{"compound": "MoV3S8", "space_group": "Cm", "system": "(100) surface, terminated by 2 S, with 2 V beneath and, on the other side, terminated by 2 S, with VMo beneath", "method": "r²SCAN+rVV10", "mean specific surface energy [J/m2]": 0.20, "cleavage energy [meV/Å^2]": 25.0, "half the trace of the mean surface stress tensor (tensile positive) [N/m]": 0.1}
{"compound": "W2La2Si2C", "space_group": "C2/m", "system": "(20-1) surface, C-terminated, with La beneath and, on the other side, La-terminated, with W beneath", "method": "r2SCAN", "mean specific surface energy [J/m2]": 1.77, "half the trace of the mean surface stress tensor (tensile positive) [N/m]": 0.8}
{"compound": "Pd2NpSi2", "space_group": "I4/mmm", "system": "(101) surface, Pd-terminated, with Si beneath and, on the other side, Np-terminated, with Pd beneath", "method": "r2SCAN", "mean specific surface energy [J/m2]": 1.61, "half the trace of the mean surface stress tensor (tensile positive) [N/m]": 0.9}
{"compound": "NiCsF3", "space_group": "R-3m", "system": "(10-10) surface, terminated by CsF0.5 (out of Cs3Ni3F), with a half layer of F, 0.5 F (out of 2 F), a half layer of F, Cs2Ni1.5F (out of Cs3Ni3F), F, a half layer of F, 1.5 F (out of 2 F), 2 F, a half layer of F, Cs2.5Ni3F (out of Cs3Ni3F) and F beneath and, on the other side, terminated by 0.5 Cs (out of Cs3Ni3F), with a half layer of F, 0.5 F (out of 2 F), a half layer of F, CsNi1.5 (out of Cs3Ni3F), F, a half layer of F, 1.5 F (out of 2 F), 2 F, a half layer of F, Cs2Ni3F0.5 (out of Cs3Ni3F) and F beneath", "method": "r²SCAN+U", "mean specific surface energy [J/m2]": 0.39, "filled surface-state position with respect to the VB maximum [eV]": 0.31, "offset of the empty surface band minimum below the bulk CBM [eV]": 0.83, "half the trace of the mean surface stress tensor (tensile positive) [N/m]": 0.2}